## SiHCl3* → SiHCl2* + Cl* on Br-precovered, Si-terminated NbSi2(10-12) (6.5 Br/nm²), supercell area of 1.53 nm²
rev-vdW-DF2 results
remark: the surface itself rearranges; the layer rearranges into a higher form than its reference, and a lower one may exist
Si-Cl distance in the transition state (breaking bond): 2.38 Å
magnitude of the transition state's imaginary frequency (rigid slab): 168 cm-1
net Bader charge on the adsorbate in the transition state: -0.28 e
zero-point correction to the forward barrier: -0.04 eV

## surface reaction SiHCl3* → SiHCl2* + Cl* on silicon-terminated Mo3Si(110) precovered with 3.7 N(CH3)2/nm², supercell area of 1.35 nm²
rev-vdW-DF2 results
remark: the barrier may be too high, as the path starts above the reactants' lowest state; the search may have missed a lower arrangement of the layer; a lower path may have been missed; DFT didn't follow the whole path
Si-Cl distance in the transition state (breaking bond): 2.07 Å
magnitude of the transition state's imaginary frequency (rigid slab): 71 cm-1
net Bader charge on the adsorbate in the transition state: -0.19 e
zero-point correction to the forward barrier: -0.04 eV